First-principles data

r2SCAN meta-GGA run on Co6NiPt12 (R-3) finished: saturation magnetisation μ_0M_s = 0.77 T, spin polarization at the Fermi level = -47 %
r2SCAN meta-GGA run on La4RhGe3 (Pmm2) finished: saturation magnetisation μ_0M_s = 0.042 T, spin polarization at the Fermi level = -13 %
r2SCAN meta-GGA run on Ni₃Pt₃Ga₂ (#47) finished: saturation magnetisation μ_0M_s = 0.21 T, spin polarization at the Fermi level = -50 %
r²SCAN+rVV10 run on CuMnSb₂Se₅ (#36) finished: saturation magnetisation μ_0M_s = 0.22 T, spin polarization at the Fermi level = 88 %